DFT results

Task: estimate the r²SCAN result for CuBiSCl$_{2}$ (Cmc2$_{1}$).
Answer: crystallographic density D$_{x}$ 5.66 g/cc, E$_{compound}$ − E$_{competing}$ phases 30 meV per atom and cohesive energy of the solid 3.06 eV atom⁻¹